First-principles data

Hg2Ga (P-62m) / DFT (PBE) / formation energy from the elements: 0.07 eV per atom
TaNbSb2O10 (Pm) / DFT (PBEsol) / formation energy from the elements: -2.05 eV per atom